{"formula": "Ti₃TaCo₄Al₄ intermetallic", "sg": "Pmm2, No. 25", "case": "(001) biaxial strain, ε = +1%", "xc": "GGA-PBEsol", "average DOS within approximately ±0.4 eV of the Fermi level [states/eV per atom]": 1.033, "total energy per atom referenced to zero strain [meV atom⁻¹]": 1.680, "⟨σ∥⟩ (tension positive) [GPa]": 1.778}
{"formula": "ruthenium gallium germanide Ru₃GaGe₂", "sg": "P6₃/mmc, No. 194", "xc": "SCAN+rVV10", "average DOS within approximately ±0.4 eV of the Fermi level [states/eV per atom]": 1.162}